Computed values

When monoclinic Bi<sub>2</sub>MgO<sub>4</sub> (C2/m) (at a pressure of 3 GPa) is calculated with LAK, the hole mass (harmonic mean over directions) is 0.928 m_e. We ran r²SCAN+rVV10 on monoclinic SnGeSSe (P2<sub>1</sub>/m) (+2% equibiaxial strain in (001)) and found that its theoretical smallest direct gap is 1.375 eV. We ran rev-vdW-DF2 on ZrMo3Se2Te6 (P3m1) and found that its formation energy is -0.5 eV/atom. We ran r2SCAN on LaZn3Al (I4mm) and found that its lattice constant a is 4.343 Å, its lattice constant c is 10.45 Å, its density is 6.099 g/cm³, its mean distance to the nearest neighbour is 2.689 Å, its shortest distance from Al to its first shell of neighbours is 2.515 Å and its longest distance from Al to its first shell of neighbours is 2.570 Å. When tetragonal CuRu<sub>9</sub>Fe<sub>2</sub> (P4/mmm) (+1.5% equibiaxial strain in (001)) is calculated with v2-sregTM, the density of states within about 0.4 eV of the Fermi level is 1.111 states/eV per atom, the spin polarisation near the Fermi level is -0.73 % and the largest spin moment on one atom is 1.833 μB. When monoclinic C<sub>18</sub>H<sub>8</sub>S<sub>4</sub> (P2<sub>1</sub>/c) is calculated with SCC-DFTB+LJ (tight binding), the hole mass (harmonic mean over directions) is 3.653 m_e. When hexagonal carbon diselenide (P6<sub>3</sub>/mmc) is calculated with BEEF-vdW, the volume is 17 Å³/atom. We ran r2SCAN on tetragonal Cu<sub>2</sub>BaO<sub>2</sub> (I4<sub>1</sub>/amd) ((001) plane strained biaxially by +3%, remaining dimensions unchanged) and found that its energy relative to the unstrained cell is 11.38 meV/atom and its mean in-plane stress, positive in tension is 3.780 GPa.